{"formula": "amorphous HfO2 with 6.7 OH per nm²", "case": "surface Hf atom (bonded to 6 O, and to O of the adsorbate; 3.0 Å below the adsorbate-free surface's top heavy atom) beside intact adsorbed MeOH, coverage 0.84 per nm²", "xc": "PBEsol ΔSCF on r²SCAN+rVV10 geometries", "remark": "its lab check passed, but had no case like this; one small patch, and a learned potential made the glass; less sure for a transition metal in a compound", "Hf 4f7/2 binding energy shift relative to the substrate peak [eV]": 0.36}